The (100) surface of VRh (space group Cmmm) (11.5 Å film) was studied in HSE06, where its workfunction equals 4.57 eV.